Computed values

Magnesium impurity atoms dissolved in vanadium nitride V2N in P-31m (chemical potentials bounded by the elemental phases or spontaneous vacancy formation, competing compounds not considered) was studied in RPBE on r²SCAN geometries (remark: the same calculation in r2SCAN missed its lab check), where its equilibrium activation energy for diffusion by the V vacancy mechanism, relative to its most stable site (V-rich limit) equals 4.86 eV and its equilibrium activation energy Q for diffusion via V vacancies in the N-rich limit, measured from its lowest-energy site equals 3.59 eV.